Calculated properties

With r²SCAN with half a core hole, we obtain for an O atom (neighbours Ga at 1.82 Å (which has 3 O), Zn at 1.94 Å (4 O), In at 2.07 Å (5 O); 2.84 Å from the defect) at an O vacancy (charge 0; the missing O was bonded to 2 In and 1 Ga; nearest metals In at 1.7 Å, Ga at 1.7 Å, In at 1.8 Å, Zn at 3.4 Å and In at 3.8 Å) in low-density amorphous InGaZnO4 (4.75 g/cm³) (1 eV broadening, energy scale calibrated to ZnO's measured peak) (remark: such values missed their lab check; a learned potential made the glass) an onset energy of the oxygen K-edge NEXAFS spectrum at the 0.25 Mb level of 531.21 eV, a spectral centroid E_c of the oxygen K-edge absorption in the range 528 to 548 eV of 539.23 eV, an energy position of peak 1 of 2 in the O K-edge X-ray absorption near-edge structure of 536.9 eV and an O K-edge absorption peak energy (2nd of 2 peaks) of 547.0 eV.